1L-InOCl/1L-antimonene by r2SCAN+rVV10 with HSE06 band edges -> conduction band step from antimonene to InOCl -0.944 eV
1L-LaOCl/1L-phosphorene by r2SCAN+rVV10 with HSE06 band edges -> conduction band step from phosphorene to LaOCl 1.67 eV
1L-LaOCl/1L-ZrNI by r2SCAN+rVV10 with HSE06 band edges -> conduction band step from ZrNI to LaOCl 2.03 eV
1L-MoTeS/1L-WSSe by r2SCAN+rVV10 with HSE06 band edges -> conduction band step from WSSe to MoTeS -1.36 eV
1L-MoTeS/1L-PtSe₂ by r2SCAN+rVV10 with HSE06 band edges -> conduction band step from PtSe₂ to MoTeS -0.589 eV
1L-LaOI/1L-PbFI by r2SCAN+rVV10 with HSE06 band edges -> conduction band step from PbFI to LaOI 1.71 eV
HfSSe on MoTeS by r2SCAN+rVV10 with HSE06 band edges -> conduction band step from MoTeS to HfSSe -0.0489 eV
InOCl on ZrSeS by r2SCAN+rVV10 with HSE06 band edges -> conduction band step from ZrSeS to InOCl 0.441 eV
In2Se3-oct on ZrSeS by r2SCAN+rVV10 with HSE06 band edges -> conduction band step from ZrSeS to In₂Se₃-oct -0.529 eV
1L-GaS/1L-ZrNI by r2SCAN+rVV10 with HSE06 band edges -> conduction band step from ZrNI to GaS 0.684 eV
1L-GaS/1L-Mo₀.₇₅W₀.₂₅Se₂ by r2SCAN+rVV10 with HSE06 band edges -> conduction band step from Mo₀.₇₅W₀.₂₅Se₂ to GaS 0.236 eV
1L-LaOI/1L-MoS₂ by r2SCAN+rVV10 with HSE06 band edges -> conduction band step from MoS₂ to LaOI 1.67 eV